Computed values

- Pt adatom on free-standing 1L 1H-MoTe2 with one V_Mo point defect: rev-vdW-DF2 on r2SCAN+rVV10 geometries (remark: the same calculation in r2SCAN+rVV10 missed its lab check) E_b at the lowest-energy site, relative to the free atom (positive = bound) 7.61 eV, relative energy of the deepest site (zero: adatom on pristine sheet) -4.09 eV
- one Cd atom on free-standing pristine monolayer h-BN: RPBE on r2SCAN+rVV10 geometries (remark: the same calculation in r2SCAN+rVV10 missed its lab check) E_b at the lowest-energy site, relative to the free atom (positive = bound) -0.12 eV, energy at the penetration transition state, referenced to the free atom 10.48 eV
- single Ir atom on unsupported 1H-phase MoS2 monolayer with a pore left by removing one Mo and its full shell of six S: rev-vdW-DF2 on r2SCAN+rVV10 geometries (remark: the same calculation in r2SCAN+rVV10 missed its lab check; the empty opening is metastable) E_b at the lowest-energy site, relative to the free atom (positive = bound) 8.71 eV, relative energy of the deepest site (zero: adatom on pristine sheet) -5.26 eV
- single Cr adatom on suspended graphene with one C vacancy, biaxially stretched by 6%: RPBE on r2SCAN+rVV10 geometries (remark: the same calculation in r2SCAN+rVV10 missed its lab check) E_b at the lowest-energy site, relative to the free atom (positive = bound) 6.84 eV, energy at the penetration transition state, referenced to the free atom -5.62 eV, relative energy of the deepest site (zero: adatom on pristine sheet) -6.52 eV, saddle-point energy for permeation through the sheet, relative to an adatom on the pristine sheet -5.30 eV
- CuAl2 (I4/mcm), C-H pair (interstitial C and interstitial H), θ phase structure, 96-site supercell, 2.95 Å apart, sharing no host neighbours, C beside 4 Al, H beside 2 Al: r2SCAN (remark: not checked against measurements) binding energy (positive for attraction) 0.152 eV
- single Y atom on freestanding 1H-WS2 monolayer with an S divacancy formed by removing the top and bottom S atoms of one column: rev-vdW-DF2 on r2SCAN+rVV10 geometries (remark: the same calculation in r2SCAN+rVV10 missed its lab check) E_b at the lowest-energy site, relative to the free atom (positive = bound) 4.67 eV, energy at the penetration transition state, referenced to the free atom 1.11 eV, relative energy of the deepest site (zero: adatom on pristine sheet) -2.74 eV, saddle-point energy for permeation through the sheet, relative to an adatom on the pristine sheet 3.04 eV
- Mo (single atom) / free-standing pristine 1L GaSe: rev-vdW-DF2 on r2SCAN+rVV10 geometries (remark: the same calculation in r2SCAN+rVV10 missed its lab check) E_b at the lowest-energy site, relative to the free atom (positive = bound) 3.61 eV
- single Ti atom on S-deficient freestanding monolayer 1H-WS2, two neighbouring S atoms removed from the top surface: HSE06+rVV10 on r2SCAN+rVV10 geometries (remark: the same calculation in r2SCAN+rVV10 missed its lab check) E_b at the lowest-energy site, relative to the free atom (positive = bound) 4.86 eV, energy at the penetration transition state, referenced to the free atom -0.78 eV, relative energy of the deepest site (zero: adatom on pristine sheet) -3.21 eV, saddle-point energy for permeation through the sheet, relative to an adatom on the pristine sheet 0.87 eV
- Na adatom on free-standing 1L 1H-MoTe2 with one V_Mo point defect: rev-vdW-DF2 on r2SCAN+rVV10 geometries (remark: the same calculation in r2SCAN+rVV10 missed its lab check) E_b at the lowest-energy site, relative to the free atom (positive = bound) 1.77 eV, energy at the penetration transition state, referenced to the free atom -0.46 eV, relative energy of the deepest site (zero: adatom on pristine sheet) -0.94 eV, saddle-point energy for permeation through the sheet, relative to an adatom on the pristine sheet 0.37 eV
- Cu (Fm-3m), Cl-S pair (Cl on Cu's site and S on Cu's site), 108-site supercell: RPBE on rescaled r2SCAN geometries (remark: the same calculation in r2SCAN missed its lab check on indium's pairs in Cu and Ag; the two sharing one site, which wasn't tried, may be lower; the interaction reaches far, so further shells and periodic images may matter) E_b of the most stable configuration found (E_b > 0 for attraction) 0.418 eV
- one Ir atom on a free-standing pristine MoTe2 monolayer with the trigonal prismatic 1H structure: RPBE on r2SCAN+rVV10 geometries (remark: the same calculation in r2SCAN+rVV10 missed its lab check) E_b at the lowest-energy site, relative to the free atom (positive = bound) 4.19 eV, energy at the penetration transition state, referenced to the free atom -2.36 eV
- one In atom on suspended single-layer 1T-ZrS2 with a closest-spaced pair of V_S, one per face: r2SCAN+rVV10 (remark: this method missed its lab check; the empty opening is metastable) E_b at the lowest-energy site, relative to the free atom (positive = bound) 2.31 eV, energy at the penetration transition state, referenced to the free atom -0.91 eV, most favorable site energy measured from bulk indium 0.34 eV, energy at the through-sheet saddle point with respect to bulk indium 1.73 eV, relative energy of the deepest site (zero: adatom on pristine sheet) 0.17 eV, saddle-point energy for permeation through the sheet, relative to an adatom on the pristine sheet 1.57 eV